Calculated properties

[RPBE//rev-vdW-DF2] reaction Al(N(CH3)2)(acac)* → Al(N(CH3)2)* + acac* on Al/Cu-terminated η2-CuAl(001) (axes b < c < a), acac: acetylacetonate: activation energy (Ea) relative to the adsorbed reactant state = 1.57 eV
[RPBE//rev-vdW-DF2] H2O(ads) → OH(ads) + H(ads) on Ir(211) with 1.6 nm⁻² of preadsorbed hexafluoroacetylacetonate, 1.82 nm² cell, hfac: hexafluoroacetylacetonate: activation energy (Ea) relative to the adsorbed reactant state = 0.74 eV, Ea of the reverse step, with the products adsorbed apart as the reference = 1.25 eV